Task: estimate the PBE result for Mg2TaVIr4 (R-3m).
Answer: calculated bandgap energy 0.00 eV

Q: What does HSE06 give for pyrite FeS2?
A: The calculated bandgap energy is 2.23 eV.

Q: What does HSE06 give for LiSiBO4 (I-4)?
A: The calculated bandgap energy is 8.57 eV.

Task: estimate the HSE06 result for Si2I3Br2 (P-1).
Answer: calculated bandgap energy 3.20 eV

Q: What does HSEsol give for Zr3Te2S2Cl4 (P2/m)?
A: The calculated bandgap energy is 1.06 eV.

Q: What does HSE06 give for Mg2HfO4 (Fd-3m)?
A: The calculated bandgap energy is 6.10 eV.

Task: estimate the r²SCAN+rVV10 result for Lu2CdTe4 (Fd-3m).
Answer: calculated bandgap energy 0.34 eV

Task: estimate the r2SCAN result for RbSrBi (P-6m2).
Answer: calculated bandgap energy 0.00 eV

Task: estimate the r²SCAN+U+rVV10 result for ilmenite-type MnGeO3 (R-3).
Answer: calculated bandgap energy 2.55 eV

Task: estimate the r²SCAN+U result for Li5Mn4O10 (P1).
Answer: calculated bandgap energy 1.07 eV

Q: What does HSE06 give for K2TiBr6 (P2_1/c)?
A: The calculated bandgap energy is 2.75 eV.

Task: estimate the HSE06 result for CsNbOBr4 (C2).
Answer: calculated bandgap energy 2.86 eV

Task: estimate the HSE06 result for Ba2SnTeS2 (Cm).
Answer: calculated bandgap energy 1.00 eV

Task: estimate the r²SCAN+U result for FeClF (P21).
Answer: calculated bandgap energy 3.21 eV

Task: estimate the HSEsol result for NbS4 (C2/m).
Answer: calculated bandgap energy 1.52 eV

Q: What does r2SCAN give for Na2GeWO6 (R-3)?
A: The calculated bandgap energy is 3.30 eV.